Computed values

## FeCoP (Pnma), (101) surface
DFT-r2SCAN results
surface energy γ: 1.9 J m⁻²

## MgGeTeO6 (P-31c), (0001) surface
DFT-r2SCAN results
surface energy γ: 0.9 J m⁻²